{"formula": "Hf2TaWCr8", "sg": "P-4m2", "xc": "MACE-MPA-0 (machine-learned potential)", "remark": "without LO-TO splitting", "ω_max(Γ) [cm^-1]": 291}
{"formula": "RbNa2Bi", "sg": "#225", "xc": "WC", "bulk modulus B [GPa]": 17}
{"formula": "Ni2CuSe6", "sg": "#12", "case": "[010] axis strained by +2%, remaining dimensions unchanged", "xc": "DFT-PBEsol", "mean nearest-neighbor separation [angstrom]": 2.395, "shortest Cu–X distance (X in the first shell) [angstrom]": 2.456, "maximum distance from Cu to its first-shell neighbors [angstrom]": 2.528}
{"formula": "C4H6S2", "sg": "Fdd2", "xc": "HSE06+D3(BJ)", "calculated energy band gap [eV]": 4.91}
{"formula": "WRu6Ti5", "sg": "Cmmm", "case": "on the lattice of WRu6Al5", "xc": "DFT-PBEsol", "calculated energy band gap [eV]": 0.00}
{"formula": "BaCoO2", "sg": "#67", "case": "ε_biax = +1.5% in the (010) plane, all other strains zero", "xc": "DFT-HSE06", "remark": "doubtful: the cells may be in different spin or electronic states, so their differences needn't come from the stated change", "largest local spin magnetic moment μ_spin [μB]": 2.626}
{"formula": "CSi5", "sg": "#21", "xc": "DFT (LDA)", "remark": "doubtful: it includes the strain energy of another functional's geometry", "E_form [eV atom⁻¹]": 0.19}
{"formula": "Lu4InGaN2", "sg": "P-6m2", "xc": "PET-OMat-S (machine-learned potential)", "V/N [A^3/atom]": 18.9}
{"formula": "Zr4Co3NiSi4", "sg": "#121", "case": "ε_biax = +1.5% in the (001) plane", "xc": "SCAN+rVV10", "magnetic moment [μ_B/atom]": 0.25}
{"formula": "C6H3Cl3", "sg": "C2/c", "case": "-1.6% biaxial strain in the (001) plane", "xc": "HSE06+D3", "V/N [A^3/atom]": 15.0}
{"formula": "ZnIrF6", "sg": "R-3", "xc": "SevenNet-l3i5 (machine-learned potential)", "V/N [A^3/atom]": 13.9}
{"formula": "C12H16NiO2Te8", "sg": "#2", "xc": "r2SCAN+D3(BJ)", "remark": "doubtful: it includes the strain energy of another functional's geometry", "E_form [eV atom⁻¹]": 0.05}
{"formula": "Fe3Cd2B2", "sg": "#65", "case": "in the Fe3Al2B2 lattice", "xc": "PBEsol+DMFT", "long-time d-shell moment in the paramagnet (maximum over sites) [μB]": 1.377, "maximum equal-time d-shell moment [μB]": 2.007, "quasiparticle mass enhancement": 2.522}
{"formula": "Pd2NiSi4", "sg": "C2/m", "xc": "DFT-HSE06", "calculated energy band gap [eV]": 0.00}
{"formula": "Cd3ZnS4", "sg": "#166", "case": "at a pressure of 12 GPa", "xc": "DFT-r2SCAN", "median of the optical transition energies [eV]": 5.470}
{"formula": "Ni2In3", "sg": "#164", "case": "uniaxial strain ε = -2.4% along [0001]", "xc": "PBEsol+DMFT", "long-time d-shell moment in the paramagnet (maximum over sites) [μB]": 0.043, "maximum equal-time d-shell moment [μB]": 0.952, "quasiparticle mass enhancement": 1.214}